{"compound": "Zr20Bi6.5Ti5.5Hf2.4O65.6 glass", "method": "r2SCAN with HSE06's shift", "remark": "a learned potential made the glass", "calculated Tauc bandgap E_g [eV]": 4.11, "n(633 nm)": 2.254}
{"compound": "amorphous Si57Zr17Al14Ti12 oxide", "method": "r2SCAN with HSE06's shift", "remark": "a learned potential made the glass", "calculated Tauc bandgap E_g [eV]": 4.47, "n(633 nm)": 1.680}
{"compound": "Hf24.6Y10.5O64.9 glass", "method": "r2SCAN with HSE06's shift", "remark": "a learned potential made the glass", "calculated Tauc bandgap E_g [eV]": 5.53, "n(633 nm)": 2.058}
{"compound": "Ta23.3Si3.8Hf2.4O70.5 glass", "method": "r2SCAN with HSE06's shift", "remark": "a learned potential made the glass", "calculated Tauc bandgap E_g [eV]": 4.78, "n(633 nm)": 1.976}
{"compound": "Ti20Ge10.8Al3O66.2 glass", "method": "r2SCAN with HSE06's shift", "remark": "a learned potential made the glass", "calculated Tauc bandgap E_g [eV]": 4.25, "n(633 nm)": 2.074}
{"compound": "Hf31.1Sc2.7O66.2 glass", "method": "r2SCAN with HSE06's shift", "remark": "a learned potential made the glass", "calculated Tauc bandgap E_g [eV]": 5.36, "n(633 nm)": 2.120}
{"compound": "Sn21.1Ga4.7W4.7Zn3O66.4 glass", "method": "r2SCAN with HSE06's shift", "remark": "a learned potential made the glass", "calculated Tauc bandgap E_g [eV]": 3.18, "n(633 nm)": 2.013}
{"compound": "Si19.2Zn14.9Ti4.2O61.7 glass", "method": "r2SCAN with HSE06's shift", "remark": "a learned potential made the glass", "calculated Tauc bandgap E_g [eV]": 4.69, "n(633 nm)": 1.697}
{"compound": "tin-germanium-selenium glass (12 at.% Sn, 34 at.% Ge and 54 at.% Se)", "method": "r2SCAN with HSE06's shift", "remark": "a learned potential made the glass; this method failed a lab check: Tauc gap, between like materials", "calculated Tauc bandgap E_g [eV]": 1.08}
{"compound": "Ba17.6Te21.6O60.8 glass", "method": "r2SCAN with HSE06's shift", "remark": "a learned potential made the glass", "calculated Tauc bandgap E_g [eV]": 3.88, "n(633 nm)": 1.900}
{"compound": "Si23.4Mg20.7O33N22.9 glass", "method": "r2SCAN with HSE06's shift", "remark": "a learned potential made the glass", "calculated Tauc bandgap E_g [eV]": 4.85, "n(633 nm)": 1.774}
{"compound": "Si21.9Ca8.1Al6.5B4.1O42.8N16.6 glass", "method": "r2SCAN with HSE06's shift", "remark": "a learned potential made the glass", "calculated Tauc bandgap E_g [eV]": 5.53, "n(633 nm)": 1.692}